{"compound": "hexagonal Mn6ZnSn", "space_group": "P-6m2", "system": "in the Mn6ZnGe lattice", "method": "DFT-HSE06", "magnetization M [μB per atom]": 2.5}
{"compound": "tetragonal MnPt7", "space_group": "I4/mmm", "system": "+2.25% strain along the [001] axis, no transverse cell relaxation", "method": "DFT-PBEsol", "magnetization M [μB per atom]": 0.0}
{"compound": "MnGeSe4", "space_group": "P2/m", "system": "spins alternating (001) planes", "method": "v2-sregTM", "magnetization M [μB per atom]": 0.0}
{"compound": "tetragonal PuOs2Sn2", "space_group": "I4/mmm", "method": "DFT-PBEsol", "magnetization M [μB per atom]": 1.1}